{"compound": "CdAl₂S₄ (cadmium thioaluminate)", "space_group": "I4/m", "method": "HSE06 hybrid DFT", "heat of formation [eV/atom]": -1.04}
{"compound": "AsLiO₄Zn", "space_group": "I4̄", "method": "AM05", "heat of formation [eV/atom]": -1.47}
{"compound": "BPd₂", "space_group": "Pnnm", "method": "vdW-DF-cx", "heat of formation [eV/atom]": -0.26}
{"compound": "NbW3Ni2Al6", "space_group": "R3m", "method": "DFT (PBEsol)", "heat of formation [eV/atom]": -0.33}
{"compound": "Cu₂PdZr₂", "space_group": "I4/mmm", "method": "r2SCAN meta-GGA", "heat of formation [eV/atom]": -0.28}
{"compound": "paratellurite (tellurium dioxide)", "measured": "formation enthalpy = -316.3 kJ/mol (tetragonal, 298 K)", "method": "DFT (PBEsol)", "heat of formation [eV/atom]": -1.06}
{"compound": "Cs₂MgNa₂O₄Zn", "space_group": "C2", "method": "DFT-LDA", "heat of formation [eV/atom]": -1.72}
{"compound": "InTi₃", "space_group": "P4/mmm", "method": "DFT (PBEsol)", "heat of formation [eV/atom]": -0.12}